Calculated properties

PBE+D3(BJ) run on brucite H₂MgO₂ (P3̄m1), atomically thin sheet, 3-layer finished: electron affinity = 1.04 eV
r2SCAN run on CdTe(110) slab, 11.4-Å-thick slab finished: electron affinity = 3.67 eV; vs experimental value: CdTe (cubic, F-43m): electron affinity = 4.28 eV
PBE run on PbSe₅Sn₄(110) slab (I4/mmm), 9.0-Å-thick slab finished: electron affinity = 3.80 eV
MS2 run on CdMgSSe(112̄0) slab (P3m1), 12.5-Å-thick slab finished: electron affinity = 3.77 eV